DFT results

Within r2SCAN+rVV10, SrPdSb [Pnma] is found to have a width of the middle 80% of the filled Pd d states of 2.52 eV.
BiMg4Pd3 [R-3m, rhombohedral] was studied in r2SCAN, where its width of the middle 80% of the filled Pd d states equals 2.40 eV.